Within HSEsol, cubic Sc4ZnMgN4F4 [F-43m, no. 216] (remark: doubtful: it includes the strain energy of another functional's geometry) is found to have an energy of mixing from MgSc2N2F2 and ZnSc2N2F2 in the F-43m structure of -61.01 meV/atom.